Calculated properties

* orthorhombic ordered In<sub>0.5</sub>Ga<sub>0.5</sub>P<sub>0.25</sub>As<sub>0.5</sub>Sb<sub>0.25</sub> in Pmm2, no. 25: MACE-MPA-0 (machine-learned potential) bulk modulus 54 GPa
* Ag<sub>2</sub>O, (111)-oriented film, ≈8 Å thick, O → Se substitution at the outermost O sites: HSE06@PBE computed smallest direct gap 2.147 eV
* zincblende Si<sub>0.5</sub>Ge<sub>0.5</sub> (110) surface in F-43m, no. 216, slab thickness 5.9 Å, H-passivated: DFT (LDA) electron affinity 3.37 eV
* β-Ga<sub>2</sub>O<sub>3</sub> (100) surface in C2/m, no. 12, t<sub>film</sub> = 6.1 Å: rSCAN (remark: doubtful: it includes the strain energy of another functional's geometry) surface energy 0.72 J/m2
* cubic KVH<sub>3</sub> in Pm-3m, no. 221, Mo<sub>V</sub> center, site fraction 1/8: mBJ net spin moment of the cell 1 μB, largest spin moment on one atom 2.626 μB
* rhombohedral BiSbSe<sub>3</sub> in R3m, no. 160: r²SCAN+rVV10 (remark: doubtful: it includes the strain energy of another functional's geometry) formation energy -0.35 eV/atom
* monoclinic PtNiGeSi (010) surface in P2<sub>1</sub>/m, no. 11, t<sub>film</sub> = 7.2 Å: DFT-PBE work function 4.70 eV
* monoclinic YAuH<sub>2</sub>O<sub>4</sub> in Pm, no. 6: DFT (r2SCAN) (remark: doubtful: it includes the strain energy of another functional's geometry) energy of mixing from YHO2 and AuHO2 in the Pmn21 structure 77.90 meV/atom
* monoclinic In<sub>2</sub>GaAl<sub>3</sub>Sb<sub>5</sub>As in Cm, no. 8: mBJ hole mass (harmonic mean over directions) 0.161 m_e
* monoclinic ordered Ge<sub>0.5</sub>Si<sub>3.5</sub>C in Cm, no. 8: PET-OMAD-S (machine-learned potential) shear modulus (Hill average) 68.23 GPa, Young's modulus (Hill average) 171.1 GPa, highest zone-centre vibration of the computed cell 758.9 cm⁻¹, energy of mixing from Ge3Si7 and C3Si7 in the Imm2 structure 88.08 meV/atom, Poisson's ratio (Hill average) 0.254, Vickers hardness (empirical estimate) 10.30 GPa
* monoclinic SnHgSe<sub>2</sub> in Cm, no. 8, two-dimensional (2D) nanosheet, 4-layer stack: HSE06@PBE computed smallest direct gap 1.433 eV
* trigonal Nb<sub>3</sub>W<sub>2</sub>Mo (11-20) surface in P3m1, no. 156, t<sub>film</sub> = 6.8 Å: DFT-PBE surface energy 2.73 J/m2